Calculated properties

We ran rev-vdW-DF2 on the reaction Rh(C2H4)2(acac)* → Rh(C2H4)2* + acac* on Rh(111) precovered with 10.2 H per nm² (1.57 nm² cell, acac: acetylacetonate) and found that its length of the breaking Rh-O bond in the transition state is 2.44 angstrom, its ν‡ (magnitude of the imaginary frequency, fixed slab) is 80 cm-1, its net QTAIM charge on the adsorbate in the transition state is -0.34 e and its zero-point energy contribution to the forward activation barrier is -0.07 eV.